rev-vdW-DF2//r2SCAN+rVV10 predicts that the etch step (*O)SiF3 + F(g) → *O• + SiF4(g) (F• breaking the last Si-O back bond, from the Si side; once the site has reacted with 2 HF) on α-cristobalite SiO₂(101) with 4.9 F atoms per nm² (A = 1.63 nm² per surface cell) (remark: r2SCAN+rVV10 missed its lab check on barriers; a barrierless path may exist; semilocal DFT tends to lower or remove radicals' barriers) has an activation barrier (from the adsorbed state) of 0.02 eV, a transition-state energy (relative to the separated reactants) of -0.23 eV, a reverse barrier (from the adsorbed products) of 1.12 eV and an overall barrier (largest rise from any state to a later one, desorption included) of 0.32 eV.